{"formula": "Cr₃Ni₂Si", "sg": "I4₁/a", "xc": "r2SCAN+rVV10", "energy of formation [eV per atom]": -0.2}
{"formula": "LuScCl3", "sg": "C2/m", "xc": "HSEsol", "energy of formation [eV per atom]": -2.0}
{"formula": "LiNiAs", "sg": "P6₃/mmc", "xc": "GGA-PBE", "energy of formation [eV per atom]": -0.5}
{"formula": "Hf₂Sn₂S₅", "sg": "C2/m", "xc": "r2SCAN+rVV10", "energy of formation [eV per atom]": -1.2}